First-principles data

formula & symmetry & case & functional & remark & result \\
\hline
alpha-Al$_{2}$O$_{3}$ & R-3c & carbon–copper defect pair (C$_{\mathrm{O}}$–Cu$_{\mathrm{i}}$) & r2SCAN & a level of C_O–Cu_i may be missing & metastable (+2/+1) defect level above the top of the valence band 1.88 eV \\
rhodochrosite (MnCO3) & R-3c & (10-11) slab, a half-occupied layer of MnO2 termination above CO, from the bulk band edges & HSE06 & - & E$_{vac}$ − E$_{CBM}$ 1.32 eV \\
monoclinic La$_{2}$Ti$_{2}$O$_{7}$ & - & (100)-oriented surface, terminated by TiO$_{2}$ over TiO & r2SCAN & - & surface energy σ 1.05 J/m² \\
alpha-GaN & - & boron–manganese defect pair (B$_{\mathrm{Ga}}$–Mn$_{\mathrm{Ga}}$) & r2SCAN & - & (+2/+1) defect level above the top of the valence band 0.56 eV; (+1/0) defect level above the top of the valence band 0.79 eV; (0/-1) defect level above the top of the valence band 1.47 eV \\
orthorhombic Zr$_{2}$Te & Pnma & (100)-oriented surface, terminated by Te over Zr and Zr & r2SCAN & - & surface energy σ 0.97 J/m² \\
orthorhombic CuGaSeS & I2$_{1}$2$_{1}$2$_{1}$ & praseodymium dopant on a copper site, under the most favorable growth conditions for the defect & r²SCAN with HSE06 band edges & further charges may be stable & formation energy ΔE$_{f}$ with the Fermi level at the center of the bandgap 2.88 eV \\
zinc-blende GaP & - & nitrogen–sulfur defect pair (N$_{\mathrm{P}}$–S$_{\mathrm{P}}$) & HSE06 & shallow levels aren't counted & highest stable charge state q$_{max}$ 1 e \\
hexagonal Gd$_{3}$CdAlS$_{7}$ & P6$_{3}$ & (10-10)-oriented surface, terminated by a half-occupied layer of Cd over S & r2SCAN & - & surface energy σ 0.61 J/m² \\
TaW3 & Fm-3m & (111) surface, ending in half a plane of Ta over W & r2SCAN & - & surface energy σ 3.84 J/m² \\
tetragonal Nd$_{2}$Ni$_{2}$In & P4/mbm & (100)-oriented surface, terminated by a half-occupied layer of In over Ni & r2SCAN & - & surface energy σ 1.30 J/m² \\
La2(SO4)3 & C2/c & (001) surface, ending in half a plane of O over O, from the bulk band edges & HSE06 & - & ionization potential (IP) 8.52 eV \\
monoclinic HfO$_{2}$ & P2$_{1}$/c & lanthanum–lutetium defect pair (La$_{\mathrm{Hf}}$–Lu$_{\mathrm{Hf}}$) & PBE0 & the host may rearrange around La_Hf–Lu_Hf(0) & (0/-2) defect level above the top of the valence band 1.55 eV \\